[r2SCAN+rVV10] γ-sodium metaaluminate: relative total energy ΔE in the α-NaFeO₂ structure = 0.0 meV per atom
[DFT (r2SCAN)] CdGeBi₂ in I4̄2d: relative total energy ΔE in the α-NaFeO₂ structure = 68 meV per atom
[r2SCAN+rVV10] CsScO₂ (cesium scandium oxide) in I4̄2d: relative total energy ΔE in the α-NaFeO₂ structure = 81 meV per atom